Simulation summary

compound	symmetry	case	theory	remark	result
Al2PAs	P-3m1	Sn substituting for Al (site 2 of 5), 1 in 24	DFT (PBE)	-	DOS within ~0.4 eV of E$_{F}$ 0.206 states/eV per atom
Mo$_{4}$AlCP$_{2}$	P$\bar{3}$m1, trigonal	-	DFT (PBE)	-	DOS within ~0.4 eV of E$_{F}$ 0.762 states/eV per atom
HfTaSe$_{2}$Te$_{2}$	Pm, monoclinic	sulfur substitutional on selenium (S$_{\mathrm{Se}}$) (next to 2 Hf and 1 Ta), 1/8 substitution	DFT-LDA	-	DOS within ~0.4 eV of E$_{F}$ 0.451 states/eV per atom
hafnium vanadium selenide Hf$_{3}$VSe$_{8}$	C2/m, monoclinic	-	PBE+D3(BJ)	doubtful	DOS within ~0.4 eV of E$_{F}$ 0.452 states/eV per atom
rhenium molybdenum oxide Re$_{3}$MoO$_{12}$	P4/mmm, tetragonal	neutral molybdenum on the rhenium site (Mo$_{\mathrm{Re}}$) (site 2 of 2), 32-site supercell	DFT (PBE)	-	DOS within ~0.4 eV of E$_{F}$ 0.185 states/eV per atom
FeIr2Ni4Ge	Pmmm	under -0.5% of biaxial strain in the (100) plane (on the ordered crystal's own axes)	DFT (PBEsol)	-	DOS within ~0.4 eV of E$_{F}$ 0.946 states/eV per atom; spin polarization around the Fermi energy -16.87 %; largest atomic spin magnetic moment 2.842 μ_B
molybdenum aluminum sulfide Mo$_{4}$AlS$_{8}$	I$\bar{4}$m2, tetragonal	antimony substitutional on sulfur (Sb$_{\mathrm{S}}$) (3-fold site), 1/16 substitution	DFT (r2SCAN)	-	DOS within ~0.4 eV of E$_{F}$ 0.371 states/eV per atom; spin polarization around the Fermi energy -5.43 %; net μ$_{spin}$ per cell 1.048 μ_B; largest atomic spin magnetic moment 0.414 μ_B
zinc blende Sn$_{0.5}$Ge$_{0.5}$	-	aluminum substitutional on tin (Al$_{\mathrm{Sn}}$), dopant: Al, 25%	DFT (PBE)	-	DOS within ~0.4 eV of E$_{F}$ 0.299 states/eV per atom
Pt$_{3}$SSe$_{5}$	P3m1, trigonal	antimony substitutional on selenium (Sb$_{\mathrm{Se}}$) (site 3 of 5), dopant: Sb, 5%	rev-vdW-DF2	-	DOS within ~0.4 eV of E$_{F}$ 0.254 states/eV per atom
rubidium graphite	P6/mmm, hexagonal	-	DFT (PBE)	doubtful	DOS within ~0.4 eV of E$_{F}$ 0.208 states/eV per atom
HfPtSe$_{3}$Te	P3m1, trigonal	zirconium substitutional on hafnium (Zr$_{\mathrm{Hf}}$), 1/4 substitution	DFT (PBE)	-	DOS within ~0.4 eV of E$_{F}$ 0.223 states/eV per atom
B19 TiPt	Pmma	neutral Pt-on-Ti antisite, 32-atom cell	DFT (r2SCAN)	-	DOS within ~0.4 eV of E$_{F}$ 0.820 states/eV per atom
Nb3Sb	Pm-3n	As substituting for Sb, 1 in 8	DFT (r2SCAN)	-	DOS within ~0.4 eV of E$_{F}$ 0.657 states/eV per atom
Si$_{8}$GeCSn$_{6}$	Cm, monoclinic	-	RPBE	-	DOS within ~0.4 eV of E$_{F}$ 0.210 states/eV per atom
tetragonal molybdenum monoboride (110) surface	-	5.5 Å slab	DFT (PBEsol)	-	DOS within ~0.4 eV of E$_{F}$ 0.550 states/eV per atom
aluminum zirconium carbide Al$_{4}$Zr$_{2}$C$_{5}$	R$\bar{3}$m, rhombohedral	neutral carbon-site vacancy (V$_{\mathrm{C}}$) (next to 3 Al and 3 Zr), 33-site supercell	DFT (PBEsol)	-	DOS within ~0.4 eV of E$_{F}$ 0.161 states/eV per atom